Calculated properties

Q: What does DFT-PBE give for V_Si⁰ (site 14 of 15) in monoclinic GeSi₁₅ [Cm, No. 8] (48-atom simulation cell) (remark: doubtful)?
A: The net μ_spin per cell is 0.495 Bohr magnetons and the largest local spin magnetic moment μ_spin is 0.400 Bohr magnetons.

Q: What does PBEsol+D3(BJ) give for P_S in trigonal Mg₂Zn₂SSe₃ [P3m1, No. 156] (1-in-4 replacement) (remark: doubtful: the moment doesn't fit the electron count, so bands are partly filled on this k-mesh)?
A: The net μ_spin per cell is 0.757 Bohr magnetons and the largest local spin magnetic moment μ_spin is 0.166 Bohr magnetons.

Task: estimate the DFT-PBEsol result for a neutral Li interstitial in GeSi2O6 [C2] (36-atom cell).
Answer: net μ_spin per cell 0.926 Bohr magnetons and largest local spin magnetic moment μ_spin 0.104 Bohr magnetons

Q: What does DFT-PBE give for N_O (next to 1 Ti and 1 Zr) in tetragonal Ba₂ZrTiO₆ [P4mm, No. 99] (8.33% N doping)?
A: The net μ_spin per cell is 1 Bohr magnetons.

Task: estimate the DFT-r2SCAN result for In_Ge (site 2 of 3) in monoclinic Si₃Ge₃N₈ [Pm, No. 6] (1-in-6 replacement) (remark: doubtful: the moment doesn't fit the electron count, so bands are partly filled on this k-mesh).
Answer: net μ_spin per cell 0.835 Bohr magnetons and largest local spin magnetic moment μ_spin 0.208 Bohr magnetons

Task: estimate the WC result for V_Nb⁰ in rhombohedral Li₂TaNbO₆ [R3, No. 146] (40-atom simulation cell).
Answer: net μ_spin per cell 5 Bohr magnetons and largest local spin magnetic moment μ_spin 0.994 Bohr magnetons

Q: What does vdW-DF-cx give for V_Cl⁰ in monoclinic NbS₂Cl₂ [C2/m, No. 12] (30-atom simulation cell)?
A: The net μ_spin per cell is 1 Bohr magnetons and the largest local spin magnetic moment μ_spin is 0.598 Bohr magnetons.

Q: What does DFT-PBEsol give for V_Al⁰ (site 2 of 3) in rhombohedral GaAl₃O₆ [R3, No. 146] (40-atom simulation cell) (remark: doubtful)?
A: The net μ_spin per cell is 2.999 Bohr magnetons.